Simulation summary

At the SevenNet-0+D3(BJ) (machine-learned potential) level, CsMg4P2As (P4/mmm) shows a K0 of 22 GPa.
According to PET-OMat-S (machine-learned potential), BeHg4SSe4 (R3m) has a K0 of 46 GPa.
According to vdW-DF2, indium cadmium fluoride (In2CdF4) (I4/mmm) has a K0 of 20 GPa.
According to PET-MAD-S 1.6 (machine-learned potential), calcium palladium hydride (Ca2PdH4) (I4/mmm) has a K0 of 47 GPa.
At the PBEsol level, strontium silver sulfide (SrAg2S2) (I4/mmm) shows a K0 of 69 GPa.
According to PBEsol, silver thallium titanium sulfide (Ag3TlTiS4) (P-43m) has a K0 of 44 GPa.
According to PET-OMat-S (machine-learned potential), LaCo2PtAl2 intermetallic (Cccm) has a K0 of 126 GPa.
At the PBEsol level, indium gallium aluminum antimonide (In2GaAlSb4) (I-4) shows a K0 of 48 GPa.
At the MACE-MPA-0+D3(BJ) (machine-learned potential) level, ZnHgWO4 (Cc) shows a K0 of 50 GPa.
At the PBEsol level, AgRhSnS4 (Imma) shows a K0 of 90 GPa.
According to MACE-MPA-0 (machine-learned potential), strontium tantalum oxide (SrTaO3) (Imma) has a K0 of 178 GPa.
According to PET-OMAD-S (machine-learned potential), Y3PdIn2 intermetallic (P-3m1) has a K0 of 69 GPa.
In experiments on InP (F-43m), the bulk modulus is 71.1 GPa (zincblende, single crystal, 300 K, from measured elastic constants, ultrasonic wave velocities). According to AFQMC, zinc-blende InP (F-43m) has a K0 of 77 GPa.
At the MACE-MPA-0 (machine-learned potential) level, Ca2FeCo3Si2P2 (C2) shows a K0 of 95 GPa.
At the PBEsol level, cesium palladium selenide (Cs2PdSe2) (Immm) shows a K0 of 29 GPa.
According to PBEsol, barium silver oxide (BaAgO4) (P-1) (remark: doubtful: it relaxed to a cell whose proportions differ from the given one's by over 8%) has a K0 of 48 GPa.